Relaxed structures from a DFT study of these cases:
- a 2-atom Ti cluster on α-cristobalite SiO2(101) with 2.4 OSiMe3 and 2.4 OH per nm²
- a single Ti adatom on α-cristobalite SiO2(101) with 2.4 OSiMe3 and 2.4 OH per nm²
- a 3-atom Ti cluster on α-cristobalite SiO2(101) with 2.4 OSiMe3 and 2.4 OH per nm²
- a 4-atom Ti cluster on α-cristobalite SiO2(101) with 2.4 OSiMe3 and 2.4 OH per nm²
- a 5-atom Ti cluster on α-cristobalite SiO2(101) with 2.4 OSiMe3 and 2.4 OH per nm²
- a 6-atom Ti cluster on α-cristobalite SiO2(101) with 2.4 OSiMe3 and 2.4 OH per nm²

They can include metastable forms and reference structures, such as a clean host or a free molecule. Learned potentials proposed many of the starting structures, and made any amorphous part.

A slab (C12H48O64Si36Ti3), relaxed in PBEsol with the first 40 atoms held:
163
Lattice="12.8567 0 0 -2.0524 12.6918 0 0 0 30.6" pbc="T T F"
H 7.08 2.814 2
H 3.353 5.987 2
H -0.375 9.16 2
H 8.755 12.333 2
H 1.73 0.184 2.474
H 10.859 3.357 2.474
H 7.132 6.53 2.474
H 3.405 9.703 2.474
O 5.86 1.102 3.332
O 2.133 4.275 3.332
O 11.262 7.448 3.332
O 7.535 10.621 3.332
Si 6.589 2.542 3.355
Si 2.862 5.715 3.355
Si -0.866 8.888 3.355
Si 8.264 12.061 3.355
Si 2.254 0.294 3.843
O 9.266 0.518 3.774
Si 11.383 3.467 3.843
O 5.539 3.691 3.774
Si 7.656 6.64 3.843
O 1.812 6.864 3.774
Si 3.929 9.813 3.843
O 10.942 10.037 3.774
O 0 2.816 3.898
O 9.129 5.989 3.898
O 5.402 9.162 3.898
O 1.675 12.335 3.898
Si 5.232 0.017 4.345
O 2.383 1.84 4.29
Si 1.505 3.19 4.345
O 11.512 5.013 4.29
Si 10.634 6.363 4.345
O 7.785 8.186 4.29
Si 6.907 9.536 4.345
O 4.058 11.358 4.29
O 7.806 2.577 4.414
O 4.078 5.75 4.414
O 0.351 8.923 4.414
O 9.48 12.096 4.414
O 10.426 2.632 4.835
Si 1.653 8.064 4.849
Si 9.098 1.709 4.888
Si 5.388 4.89 4.855
O 6.67 5.87 4.877
O 2.958 9.023 4.885
Si 10.778 11.239 4.86
O -0.768 12.193 4.883
O 10.723 7.113 5.785
O 5.245 0.594 5.871
O 1.505 3.818 5.856
O 6.914 10.096 5.885
O 5.257 4.26 6.349
O 1.469 7.426 6.33
O 8.84 1.17 6.388
O 10.557 10.688 6.375
O 9.039 5.521 6.925
Si 9.958 6.823 7.181
O 1.608 11.587 7.154
Si 4.507 0.277 7.274
O 0.199 2.095 7.349
Si 0.952 3.532 7.349
O 10.026 3.201 7.449
O 5.476 8.426 7.353
Si 6.28 9.843 7.352
O 9.022 8.073 7.606
O 3.539 1.512 7.67
O 5.29 11.074 7.731
O -0.109 4.665 7.843
O 10.832 0.607 7.904
Si 9.459 1.617 7.882
Si 5.847 4.392 7.859
Si 1.961 7.638 7.857
Si 11.052 10.844 7.91
O 7.349 3.761 8.084
O 3.402 6.942 8.138
O -0.38 10.096 8.109
Si 9.009 4.402 8.169
O 2.091 9.21 8.214
Si 12.331 1.02 8.324
O 5.841 5.956 8.307
O 11.11 6.736 8.345
Si 1.162 10.536 8.32
O 2.178 3.58 8.423
Si 4.957 7.316 8.428
O -1.633 12.396 8.368
O 5.554 0.121 8.514
O 7.378 9.815 8.563
O 8.101 0.802 8.773
Si 3.472 2.669 8.807
O 4.839 3.553 8.84
Si -0.423 5.93 8.802
O 0.859 6.933 8.824
Si 5 12.247 8.806
Si 8.796 9.069 8.853
O 9.99 10.159 8.927
Ti 10.467 3.038 9.664
O 1.299 11.191 9.805
O 12.279 1.714 9.862
Ti 8.067 2.61 9.964
O 5.067 7.886 9.958
H 2.142 11.65 9.974
H 5.851 8.431 10.137
O 3.228 2.027 10.269
O 8.698 8.296 10.278
O 4.979 11.702 10.345
H 0.269 1.772 10.353
O -0.681 5.499 10.381
H 2.505 5.828 10.379
Ti 9.571 4.951 10.488
H 8.074 12.431 10.592
H 6.977 4.887 10.858
O 7.749 4.299 10.964
H 7.817 10.723 11.029
H 2.166 4.225 11.069
H -0.08 8.257 11.127
C 2.105 5.306 11.26
H 8.92 1.827 11.449
C 7.674 11.757 11.37
H 6.918 1.8 11.672
Si 0.386 5.867 11.673
Si 5.89 12.168 11.662
H 2.982 12.672 11.804
C 7.907 1.338 11.903
Si 3.315 1.782 11.906
Si 8.931 8.278 11.924
H 5.023 3.589 11.964
H 10.587 6.351 12.013
C 0.398 7.716 11.959
H 1.437 8.08 12.01
H 9.903 10.575 11.961
H 1.343 11.987 11.983
H 2.758 5.544 12.115
H 11.159 9.334 12.129
H 1.026 0.871 12.168
C 4.055 0.121 12.289
H 0.982 2.663 12.296
H 8.259 11.913 12.29
H 6.61 7.589 12.432
C 10.136 9.608 12.426
C 1.559 1.759 12.549
H 8.911 5.81 12.521
C 9.641 6.643 12.511
H 6.757 9.362 12.522
C 4.363 3.113 12.708
C 7.267 8.416 12.749
H 11.883 4.129 12.815
H -0.107 7.997 12.896
H 4.889 10.269 12.932
H 8.078 1.575 12.967
C -0.283 4.927 13.148
H 3.756 3.905 13.169
C 5.161 11.312 13.154
H 4.212 0.05 13.379
H 5.004 2.677 13.491
H 10.125 9.737 13.522
H 4.249 11.824 13.495
H 1.554 1.679 13.65
H 9.939 6.782 13.57
H 0.538 4.465 13.72
H -0.845 5.577 13.836
H 7.378 8.356 13.844
H 5.883 11.309 13.987

A slab (C12H48O64Si36Ti3), relaxed in rev-vdW-DF2 with the first 40 atoms held:
163
Lattice="12.8567 0 0 -2.0524 12.6918 0 0 0 30.6" pbc="T T F"
H 7.08 2.814 2
H 3.353 5.987 2
H -0.375 9.16 2
H 8.755 12.333 2
H 1.73 0.184 2.474
H 10.859 3.357 2.474
H 7.132 6.53 2.474
H 3.405 9.703 2.474
O 5.86 1.102 3.332
O 2.133 4.275 3.332
O 11.262 7.448 3.332
O 7.535 10.621 3.332
Si 6.589 2.542 3.355
Si 2.862 5.715 3.355
Si -0.866 8.888 3.355
Si 8.264 12.061 3.355
Si 2.254 0.294 3.843
O 9.266 0.518 3.774
Si 11.383 3.467 3.843
O 5.539 3.691 3.774
Si 7.656 6.64 3.843
O 1.812 6.864 3.774
Si 3.929 9.813 3.843
O 10.942 10.037 3.774
O 0 2.816 3.898
O 9.129 5.989 3.898
O 5.402 9.162 3.898
O 1.675 12.335 3.898
Si 5.232 0.017 4.345
O 2.383 1.84 4.29
Si 1.505 3.19 4.345
O 11.512 5.013 4.29
Si 10.634 6.363 4.345
O 7.785 8.186 4.29
Si 6.907 9.536 4.345
O 4.058 11.358 4.29
O 7.806 2.577 4.414
O 4.078 5.75 4.414
O 0.351 8.923 4.414
O 9.48 12.096 4.414
Si 9.099 1.721 4.834
O 10.424 2.655 4.892
Si 5.394 4.882 4.89
O 6.679 5.869 4.887
Si 1.648 8.061 4.86
O 2.96 9.02 4.894
Si 10.783 11.234 4.863
O -0.768 12.202 4.894
O 5.265 0.664 5.841
O 10.646 7.053 5.808
O 1.498 3.807 5.864
O 6.895 10.166 5.864
O 8.785 1.05 6.273
O 1.42 7.44 6.343
O 5.364 4.262 6.411
O 10.609 10.626 6.357
O 9.465 5.108 7.139
Si 10.079 6.609 7.265
O 5.652 8.369 7.322
Si 4.801 0.34 7.361
O 0.394 1.997 7.434
Si 1.041 3.492 7.392
Si 6.402 9.812 7.377
O 2.075 11.55 7.362
O 11.053 0.436 7.53
Si 9.584 1.145 7.665
Si 2.069 7.542 7.829
O 8.97 7.695 7.756
O 3.719 1.442 7.862
Si 5.936 4.404 7.95
O -0.061 4.562 7.929
O 3.535 6.845 7.866
O -0.112 10.108 7.908
Si -1.623 10.698 7.857
O 5.327 10.886 7.979
O 9.871 2.671 8.123
Si 12.438 0.867 8.254
O 11.35 6.777 8.282
O 2.274 9.089 8.295
O 6.072 0.425 8.375
O 2.312 3.593 8.398
O 7.411 3.801 8.361
O 5.95 5.97 8.397
Si 5.022 7.295 8.371
O 7.652 9.837 8.422
Si 1.403 10.464 8.37
O -1.544 12.239 8.401
Si 9.281 4.247 8.593
O 8.733 0.34 8.788
Si 8.927 8.905 8.839
O 10.284 9.811 8.82
Si 3.557 2.676 8.916
O 4.912 3.582 8.941
Si -0.296 5.879 8.854
O 1.071 6.776 8.86
Si 5.271 12.222 8.918
O 11.969 1.436 9.752
O 5.003 7.883 9.901
O 1.362 11.018 9.906
H 4.786 8.821 10.026
H -0.209 1.836 10.333
Ti 10.039 2.59 10.345
O 8.764 8.328 10.345
H 2.194 11.311 10.313
O 3.225 2.127 10.394
Ti 7.596 3.488 10.462
O -0.626 5.598 10.46
O 5.048 11.883 10.491
Ti 10.047 4.883 10.813
H 7.637 6.061 10.901
H 2.634 6.517 10.976
H -0.77 8.407 11.046
H 2.208 4.805 11.148
H 9.841 0.133 11.198
H 5.654 1.802 11.223
H 9.5 11.286 11.189
O 8.041 5.259 11.283
H 0.962 8.627 11.335
C 6.707 1.857 11.561
C 2.083 5.801 11.6
H 6.531 10.076 11.605
H 0.568 3.074 11.651
H 9.116 3.365 11.673
C 0.059 8.13 11.719
H 10.877 10.276 11.67
Si 0.281 6.268 11.773
Si 7.413 0.191 11.852
Si 8.752 8.995 11.886
C 9.834 10.528 11.912
H 0.382 12.18 11.94
H 0.424 1.317 12.028
Si 2.83 1.939 12
C 9.282 0.297 12.134
C 0.989 2.24 12.238
H 6.38 8.424 12.249
H 2.1 12.546 12.236
C 6.972 9.351 12.304
C 3.124 0.159 12.471
H 9.52 1.304 12.534
H 6.713 2.396 12.535
H 4.333 3.891 12.467
H 2.557 5.779 12.593
H 10.409 7.359 12.74
H -0.162 8.547 12.713
H 9.818 10.988 12.913
H 7.599 12.255 12.865
H 11.659 4.653 12.998
C 3.833 3.116 13.066
C 9.425 7.719 13.073
H 8.753 6.853 13.163
H 0.779 2.478 13.293
C -0.487 5.457 13.286
H 6.879 9.755 13.324
H 4.883 10.859 13.272
C 4.66 11.934 13.323
H 3.576 12.051 13.441
H 2.978 0.024 13.555
H 4.614 2.571 13.615
H 3.189 3.621 13.803
H 0.294 4.971 13.891
H 11.841 6.169 13.935
H 9.557 8.163 14.073
H 5.128 12.327 14.242

A slab (C12H48O64Si36Ti3, net moment 4 μB), relaxed in PBEsol with the first 40 atoms held:
163
Lattice="12.8567 0 0 -2.0524 12.6918 0 0 0 30.6" pbc="T T F"
H 7.08 2.814 2
H 3.353 5.987 2
H -0.375 9.16 2
H 8.755 12.333 2
H 1.73 0.184 2.474
H 10.859 3.357 2.474
H 7.132 6.53 2.474
H 3.405 9.703 2.474
O 5.86 1.102 3.332
O 2.133 4.275 3.332
O 11.262 7.448 3.332
O 7.535 10.621 3.332
Si 6.589 2.542 3.355
Si 2.862 5.715 3.355
Si -0.866 8.888 3.355
Si 8.264 12.061 3.355
Si 2.254 0.294 3.843
O 9.266 0.518 3.774
Si 11.383 3.467 3.843
O 5.539 3.691 3.774
Si 7.656 6.64 3.843
O 1.812 6.864 3.774
Si 3.929 9.813 3.843
O 10.942 10.037 3.774
O 0 2.816 3.898
O 9.129 5.989 3.898
O 5.402 9.162 3.898
O 1.675 12.335 3.898
Si 5.232 0.017 4.345
O 2.383 1.84 4.29
Si 1.505 3.19 4.345
O 11.512 5.013 4.29
Si 10.634 6.363 4.345
O 7.785 8.186 4.29
Si 6.907 9.536 4.345
O 4.058 11.358 4.29
O 7.806 2.577 4.414
O 4.078 5.75 4.414
O 0.351 8.923 4.414
O 9.48 12.096 4.414
Si 9.107 1.72 4.843
O 10.415 2.675 4.883
Si 5.381 4.892 4.86
O 6.687 5.851 4.881
Si 1.651 8.068 4.853
O 2.963 9.018 4.882
Si 10.78 11.231 4.858
O -0.774 12.196 4.885
O 10.677 7.005 5.843
O 6.929 10.188 5.841
O 5.26 0.622 5.853
O 1.534 3.789 5.859
O 8.894 1.098 6.318
O 1.432 7.487 6.347
O 10.594 10.578 6.338
O 5.21 4.31 6.364
O 9.562 5.186 7.327
O 5.794 8.363 7.304
Si 4.824 0.315 7.39
Si 1.126 3.507 7.402
Si 10.243 6.65 7.364
Si 6.472 9.831 7.355
O 2.072 11.553 7.441
O 0.413 2.06 7.507
O 11.118 0.55 7.677
O 3.621 6.924 7.714
Si 9.637 1.208 7.751
O 7.388 3.797 7.824
Si 5.892 4.42 7.835
Si 2.151 7.608 7.797
O -0.069 10.042 7.798
Si -1.538 10.708 7.786
O 3.775 1.448 7.875
O 0.048 4.607 7.9
O 9.148 7.726 7.907
O 5.405 10.893 7.952
O 9.796 2.745 8.231
O -1.395 12.264 8.192
Si 12.568 0.868 8.329
Si 8.903 4.094 8.33
O 6.001 5.963 8.349
Si 5.083 7.301 8.305
O 2.334 9.131 8.316
O 6.125 0.404 8.359
O 2.407 3.605 8.383
O 11.502 6.737 8.377
O 7.752 9.882 8.355
Si 1.385 10.463 8.435
O 8.744 0.393 8.816
Si 3.645 2.686 8.915
O 4.995 3.592 8.889
Si -0.081 5.872 8.906
O 1.249 6.799 8.867
Si 8.995 9.007 8.882
O 10.386 9.894 8.877
Si 5.32 12.216 8.899
O 5.018 7.864 9.835
O 12.402 1.272 9.934
O 8.992 4.549 9.886
H 4.479 8.661 9.979
O 1.309 10.963 9.962
H 12.418 2.22 10.185
H 8.319 5.159 10.24
O 3.395 2.178 10.415
O -0.273 5.39 10.438
H 0.42 11.098 10.442
O 8.855 8.612 10.453
O 5.156 11.838 10.464
H -0.307 8.422 10.585
H 6.85 6.251 10.696
H 7.712 2.326 10.752
H 10.9 7.795 10.943
H 6.046 1.856 11.179
H 6.228 9.873 11.223
Ti 10.603 10.271 11.16
H 9.883 0.976 11.34
C -0.955 7.976 11.361
C 7.095 1.823 11.513
H 7.933 11.829 11.471
H 0.936 3.597 11.585
H 3.916 5.037 11.606
Ti 9.939 12.566 11.597
C 7.323 6.444 11.674
H 2.125 6.951 11.685
Si 7.662 0.07 11.796
Si -0.257 6.312 11.848
Si 7.972 8.185 11.845
C 9.549 0.09 11.918
H 8.105 5.704 11.914
Si 3.217 2.663 12.001
H 5.293 4.002 12.06
C 6.601 9.393 12.139
H -0.978 8.688 12.236
H 0.889 1.94 12.31
C 1.405 2.928 12.326
C 4.23 4.211 12.263
H 7.181 2.408 12.444
H 6.524 6.295 12.419
C 1.474 6.556 12.48
H 5.753 8.892 12.633
H 3.527 0.312 12.678
H 10.506 5.27 12.674
H 6.98 10.18 12.807
Ti -1.123 11.547 12.755
H 1.92 5.629 12.867
H 9.898 0.191 12.967
C 3.824 1.29 13.101
C 11.53 5.391 13.061
H 3.726 11.825 13.078
H 4.918 1.293 13.222
H 11.939 4.383 13.235
H 1.243 3.357 13.328
H 4.146 4.557 13.307
H 1.456 7.298 13.297
H 9.877 7.443 13.308
C 9.163 8.277 13.265
H 9.738 9.244 13.278
C 4.786 12.029 13.295
H 5.251 11.091 13.627
H 11.481 5.909 14.033
H 6.879 0.053 14.132
H 3.368 1.371 14.1
H 8.577 8.275 14.201

A slab (C12H48O64Si36Ti3, net moment 4 μB), relaxed in rev-vdW-DF2 with the first 40 atoms held:
163
Lattice="12.8567 0 0 -2.0524 12.6918 0 0 0 30.6" pbc="T T F"
H 7.08 2.814 2
H 3.353 5.987 2
H -0.375 9.16 2
H 8.755 12.333 2
H 1.73 0.184 2.474
H 10.859 3.357 2.474
H 7.132 6.53 2.474
H 3.405 9.703 2.474
O 5.86 1.102 3.332
O 2.133 4.275 3.332
O 11.262 7.448 3.332
O 7.535 10.621 3.332
Si 6.589 2.542 3.355
Si 2.862 5.715 3.355
Si -0.866 8.888 3.355
Si 8.264 12.061 3.355
Si 2.254 0.294 3.843
O 9.266 0.518 3.774
Si 11.383 3.467 3.843
O 5.539 3.691 3.774
Si 7.656 6.64 3.843
O 1.812 6.864 3.774
Si 3.929 9.813 3.843
O 10.942 10.037 3.774
O 0 2.816 3.898
O 9.129 5.989 3.898
O 5.402 9.162 3.898
O 1.675 12.335 3.898
Si 5.232 0.017 4.345
O 2.383 1.84 4.29
Si 1.505 3.19 4.345
O 11.512 5.013 4.29
Si 10.634 6.363 4.345
O 7.785 8.186 4.29
Si 6.907 9.536 4.345
O 4.058 11.358 4.29
O 7.806 2.577 4.414
O 4.078 5.75 4.414
O 0.351 8.923 4.414
O 9.48 12.096 4.414
Si 9.105 1.718 4.849
O 10.416 2.674 4.892
Si 5.38 4.888 4.866
O 6.688 5.852 4.891
Si 1.648 8.064 4.859
O 2.964 9.016 4.892
Si 10.779 11.228 4.864
O -0.771 12.194 4.895
O 5.259 0.637 5.849
O 10.668 7.018 5.844
O 6.925 10.189 5.847
O 1.551 3.812 5.853
O 8.88 1.082 6.319
O 1.408 7.466 6.346
O 10.59 10.564 6.342
O 5.215 4.282 6.364
O 9.542 5.164 7.288
O 5.778 8.339 7.289
Si 4.799 0.296 7.374
O 0.398 2.018 7.398
Si 1.101 3.48 7.378
Si 10.22 6.637 7.36
Si 6.448 9.816 7.356
O 2.075 11.511 7.386
O 11.108 0.506 7.678
O 3.608 6.874 7.694
Si 9.629 1.175 7.754
Si 5.884 4.381 7.847
Si 2.136 7.561 7.796
O -0.077 10.014 7.829
Si -1.548 10.686 7.796
O 3.719 1.405 7.86
O 7.385 3.756 7.87
O -0.004 4.559 7.881
O 9.118 7.701 7.927
O 5.364 10.872 7.948
O 9.809 2.719 8.232
O -1.393 12.245 8.214
Si 12.571 0.859 8.295
Si 8.917 4.074 8.323
O 5.994 5.933 8.35
Si 5.068 7.269 8.291
O 2.33 9.087 8.321
O 6.09 0.398 8.359
O 2.354 3.563 8.406
O 11.478 6.71 8.382
O 7.718 9.865 8.376
Si 1.402 10.439 8.417
O 8.72 0.367 8.813
Si 3.606 2.641 8.912
O 4.959 3.551 8.88
Si -0.11 5.824 8.897
O 1.233 6.741 8.861
Si 8.967 8.989 8.903
O 10.359 9.884 8.884
Si 5.285 12.2 8.897
O 4.979 7.846 9.82
O 12.434 1.353 9.882
O 9.062 4.57 9.869
O 1.38 10.992 9.933
H 4.411 8.623 9.963
H 12.291 2.309 10.054
H 8.39 5.169 10.234
O 3.378 2.117 10.415
O -0.299 5.323 10.426
H 0.521 11.142 10.442
O 8.822 8.609 10.48
O 5.11 11.842 10.467
H 7.618 2.323 10.624
H 6.845 6.208 10.64
H -0.327 8.379 10.642
H 10.865 7.766 10.915
H 5.963 1.871 11.089
H 6.159 9.811 11.167
Ti 10.596 10.388 11.174
H 9.817 1.104 11.365
C 7.011 1.862 11.417
H 3.797 5.088 11.357
C -1.005 7.906 11.373
H 7.891 11.966 11.403
H 0.896 3.552 11.554
C 7.236 6.418 11.646
Ti 9.945 12.675 11.617
H 2.058 6.888 11.745
Si 7.6 0.123 11.775
H 5.23 4.144 11.814
Si 7.904 8.154 11.844
C 9.493 0.189 11.895
Si -0.326 6.229 11.851
Si 3.214 2.723 11.97
H 7.974 5.662 11.96
C 4.175 4.33 12.06
C 6.553 9.396 12.102
H 0.916 1.93 12.326
H 7.105 2.498 12.312
C 1.395 2.932 12.311
H 6.374 6.306 12.321
H -1.064 8.578 12.263
C 1.387 6.513 12.534
H 10.42 5.163 12.589
H 5.715 8.949 12.659
H 6.961 10.223 12.699
H 3.681 0.449 12.833
Ti -1.133 11.592 12.825
H 9.842 0.24 12.946
C 11.427 5.277 13.017
H 1.842 5.621 12.98
H 4.133 4.759 13.074
H 3.707 11.829 13.1
C 3.895 1.474 13.18
H 11.828 4.267 13.188
H 4.978 1.569 13.325
H 1.228 3.382 13.302
H 1.327 7.292 13.312
H 9.773 7.382 13.335
C 9.034 8.193 13.323
C 4.753 12.101 13.305
H 9.568 9.162 13.417
H 5.272 11.206 13.668
H 11.339 5.776 13.995
H 6.808 0.153 14.117
H 3.409 1.597 14.161
H 8.404 8.088 14.225

A slab (C12H48O64Si36Ti4, net moment 4 μB), relaxed in r2SCAN+rVV10 with the first 40 atoms held:
164
Lattice="12.8567 0 0 -2.0524 12.6918 0 0 0 30.6" pbc="T T F"
H 7.08 2.814 2
H 3.353 5.987 2
H -0.375 9.16 2
H 8.755 12.333 2
H 1.73 0.184 2.474
H 10.859 3.357 2.474
H 7.132 6.53 2.474
H 3.405 9.703 2.474
O 5.86 1.102 3.332
O 2.133 4.275 3.332
O 11.262 7.448 3.332
O 7.535 10.621 3.332
Si 6.589 2.542 3.355
Si 2.862 5.715 3.355
Si -0.866 8.888 3.355
Si 8.264 12.061 3.355
Si 2.254 0.294 3.843
O 9.266 0.518 3.774
Si 11.383 3.467 3.843
O 5.539 3.691 3.774
Si 7.656 6.64 3.843
O 1.812 6.864 3.774
Si 3.929 9.813 3.843
O 10.942 10.037 3.774
O 0 2.816 3.898
O 9.129 5.989 3.898
O 5.402 9.162 3.898
O 1.675 12.335 3.898
Si 5.232 0.017 4.345
O 2.383 1.84 4.29
Si 1.505 3.19 4.345
O 11.512 5.013 4.29
Si 10.634 6.363 4.345
O 7.785 8.186 4.29
Si 6.907 9.536 4.345
O 4.058 11.358 4.29
O 7.806 2.577 4.414
O 4.078 5.75 4.414
O 0.351 8.923 4.414
O 9.48 12.096 4.414
Si 9.103 1.722 4.833
Si 5.378 4.892 4.848
Si 1.647 8.068 4.841
O 10.41 2.671 4.866
O 6.68 5.849 4.864
O 2.957 9.013 4.865
Si 10.779 11.233 4.853
O -0.777 12.192 4.867
O 5.246 0.615 5.844
O 1.581 3.854 5.819
O 10.648 6.998 5.838
O 6.934 10.164 5.84
O 8.882 1.107 6.302
O 5.212 4.289 6.335
O 1.401 7.477 6.316
O 10.597 10.628 6.347
O 0.427 1.945 7.107
O 9.517 5.123 7.243
Si 1.101 3.411 7.291
Si 10.212 6.579 7.336
O 5.803 8.284 7.252
Si 6.46 9.757 7.329
Si 4.811 0.218 7.353
O 2.126 11.428 7.35
O 11.085 0.586 7.681
Si 9.585 1.182 7.746
O 3.589 6.903 7.658
O -0.022 4.426 7.847
Si 5.834 4.359 7.825
Si 2.102 7.526 7.767
O -0.095 10.07 7.811
Si -1.569 10.698 7.811
O 3.717 1.283 7.876
O 7.34 3.777 7.874
O 9.141 7.634 7.945
O 5.38 10.805 7.909
Si 12.581 0.929 8.135
O 6.11 0.329 8.307
O 9.714 2.704 8.266
O 2.318 3.419 8.341
Si 8.869 4.081 8.301
O 11.488 6.597 8.32
Si 5.044 7.259 8.253
O 7.723 9.792 8.338
O -1.474 12.258 8.273
O 5.902 5.893 8.353
O 2.227 9.021 8.355
Si 1.392 10.424 8.404
O 8.716 0.297 8.758
O 4.911 3.476 8.8
Si -0.111 5.712 8.825
O 1.228 6.611 8.763
O 10.341 9.838 8.834
Si 5.292 12.13 8.838
Si 3.584 2.55 8.866
Si 8.971 8.94 8.877
O -0.127 1.558 9.649
O 9.039 4.633 9.811
O 4.972 7.875 9.754
H 4.434 8.663 9.886
O 1.372 11.058 9.867
H 12.114 2.205 10.015
H 8.372 5.224 10.173
O -0.295 5.23 10.346
O 3.346 2.067 10.379
O 8.813 8.587 10.447
O 5.105 11.739 10.383
H 6.839 6.198 10.495
H 0.52 11.011 10.48
H 7.695 2.128 10.572
H -0.426 8.283 10.577
H 10.791 7.598 10.821
H 5.989 1.833 10.928
H 3.688 5.104 11.036
Ti -1.315 12.651 10.983
H 6.215 9.831 11.199
Ti 10.755 10.198 11.184
C 7.002 1.742 11.324
C -1.094 7.767 11.282
H 0.88 3.513 11.475
H 5.162 4.249 11.493
C 7.181 6.393 11.514
H 7.74 11.92 11.493
H 1.964 6.937 11.675
Si 5.375 12.668 11.741
C 4.121 4.425 11.775
Si -0.356 6.123 11.756
Si 7.898 8.093 11.784
Si 3.22 2.797 11.879
H 7.856 5.607 11.865
H 9.727 0.916 12.07
H 6.281 6.316 12.128
C 6.535 9.306 12.097
H 7.089 2.388 12.202
H -1.174 8.389 12.201
C 7.216 12.616 12.177
C 1.416 2.968 12.253
H 0.929 1.981 12.4
C 1.326 6.494 12.445
H 10.421 5.028 12.475
H 5.665 8.783 12.503
Ti 9.806 12.086 12.557
H 4.118 4.939 12.74
H 3.304 11.821 12.741
H 6.859 10.044 12.83
C 11.416 5.155 12.91
H 1.84 5.63 12.86
Ti -0.732 11.252 13.027
H 3.618 0.692 13.073
H 11.829 4.156 13.071
C 4.337 11.925 13.082
C 3.973 1.722 13.187
H 5.061 1.718 13.182
H 1.273 3.489 13.204
H 1.211 7.24 13.238
H 9.72 7.183 13.213
H 7.345 12.283 13.216
C 9.004 8.003 13.264
H 4.7 10.93 13.341
H 9.558 8.94 13.433
H 11.313 5.638 13.884
H 4.335 12.531 13.99
H 8.369 7.831 14.141
H 3.638 2.071 14.168

A slab (C12H48O64Si36Ti4, net moment 2 μB), relaxed in r2SCAN+rVV10 with the first 40 atoms held:
164
Lattice="12.8567 0 0 -2.0524 12.6918 0 0 0 30.6" pbc="T T F"
H 7.08 2.814 2
H 3.353 5.987 2
H -0.375 9.16 2
H 8.755 12.333 2
H 1.73 0.184 2.474
H 10.859 3.357 2.474
H 7.132 6.53 2.474
H 3.405 9.703 2.474
O 5.86 1.102 3.332
O 2.133 4.275 3.332
O 11.262 7.448 3.332
O 7.535 10.621 3.332
Si 6.589 2.542 3.355
Si 2.862 5.715 3.355
Si -0.866 8.888 3.355
Si 8.264 12.061 3.355
Si 2.254 0.294 3.843
O 9.266 0.518 3.774
Si 11.383 3.467 3.843
O 5.539 3.691 3.774
Si 7.656 6.64 3.843
O 1.812 6.864 3.774
Si 3.929 9.813 3.843
O 10.942 10.037 3.774
O 0 2.816 3.898
O 9.129 5.989 3.898
O 5.402 9.162 3.898
O 1.675 12.335 3.898
Si 5.232 0.017 4.345
O 2.383 1.84 4.29
Si 1.505 3.19 4.345
O 11.512 5.013 4.29
Si 10.634 6.363 4.345
O 7.785 8.186 4.29
Si 6.907 9.536 4.345
O 4.058 11.358 4.29
O 7.806 2.577 4.414
O 4.078 5.75 4.414
O 0.351 8.923 4.414
O 9.48 12.096 4.414
Si 9.106 1.724 4.833
Si 5.377 4.893 4.848
Si 1.648 8.068 4.84
O 10.411 2.673 4.867
O 6.682 5.845 4.866
O 2.957 9.016 4.867
Si 10.777 11.234 4.854
O -0.774 12.189 4.867
O 5.26 0.638 5.834
O 10.679 6.996 5.83
O 6.926 10.151 5.85
O 1.533 3.794 5.85
O 8.898 1.127 6.311
O 5.186 4.304 6.339
O 1.427 7.483 6.324
O 10.575 10.633 6.341
O 9.569 5.088 7.219
O 2.049 11.438 7.239
Si 4.784 0.21 7.315
O 0.441 1.909 7.304
Si 10.218 6.569 7.316
O 5.827 8.246 7.253
Si 6.474 9.725 7.343
Si 1.092 3.387 7.353
O 11.076 0.575 7.737
O 3.604 6.926 7.708
Si 9.584 1.179 7.766
O 7.353 3.777 7.784
Si 5.844 4.346 7.815
Si 2.116 7.543 7.781
O -0.14 10.063 7.801
Si -1.638 10.669 7.827
O 3.691 1.264 7.86
O -0.003 4.437 7.909
O 9.108 7.606 7.858
O 5.363 10.746 7.933
O 6.053 0.25 8.308
Si 12.555 0.888 8.322
O 9.675 2.691 8.338
Si 8.862 4.087 8.281
O 11.481 6.617 8.317
Si 5.078 7.247 8.286
O 2.215 9.057 8.349
Si 1.355 10.428 8.306
O 2.36 3.453 8.353
O 5.901 5.86 8.394
O 7.722 9.764 8.365
O -1.53 12.191 8.368
O 8.67 0.272 8.725
O 4.955 3.419 8.787
Si -0.115 5.752 8.843
O 1.229 6.647 8.778
O 10.302 9.778 8.814
Si 5.263 12.088 8.836
Si 3.6 2.538 8.85
Si 8.968 8.864 8.874
O 12.542 1.457 9.836
O 8.938 4.702 9.779
O 5.041 7.872 9.785
O 1.397 11.045 9.804
H 4.641 8.739 9.909
H 8.433 5.498 9.972
H 0.968 11.89 9.975
H 11.964 2.18 10.096
O 3.376 2.006 10.353
O -0.31 5.342 10.387
O 8.723 8.305 10.354
O 5.085 11.746 10.4
H 7.607 2.209 10.454
H -0.177 8.422 10.606
H 5.952 1.819 10.918
H 10.98 8.046 10.895
H 7.839 12.542 10.879
H 6.599 6.145 11.024
H 3.693 5.016 11.076
H 6.528 9.988 11.184
C 6.989 1.79 11.252
C -0.882 7.998 11.33
H 0.88 3.482 11.454
H 5.162 4.173 11.567
Si 7.54 0.061 11.672
C 9.415 0.106 11.828
C 4.111 4.333 11.82
Si -0.324 6.285 11.758
H 2.062 6.867 11.795
Si 7.971 8.071 11.819
Si 3.218 2.701 11.858
C 7.244 6.356 11.881
H 9.741 1.147 12.033
H 7.985 5.561 11.985
H 7.098 2.448 12.119
C 6.642 9.347 12.058
C 1.401 2.904 12.218
H -0.864 8.647 12.209
H 0.913 1.905 12.277
H 5.672 8.888 12.259
H 10.389 5.205 12.519
C 1.36 6.451 12.522
H 7.787 12.074 12.547
H 4.074 4.835 12.789
H 6.604 6.301 12.766
H 11.918 4.283 12.862
C 11.414 5.287 12.898
H 1.778 5.523 12.904
H 6.901 9.978 12.91
H 3.609 11.93 13.037
H 3.515 0.56 13.051
H 5.007 1.518 13.112
C 3.92 1.57 13.147
H 1.29 3.463 13.163
H 9.999 7.521 13.18
C 9.201 8.26 13.198
H 9.652 9.258 13.193
C 4.677 12.08 13.199
H 1.297 7.157 13.355
H 5.108 11.122 13.488
H 11.423 5.698 13.918
H 6.845 0.079 14.039
Ti 10.65 0.857 14.004
H 3.639 1.93 14.141
H 8.668 8.155 14.148
Ti 10.631 12.378 14.144
Ti -0.028 2.011 14.338
Ti 10.994 3.424 14.503
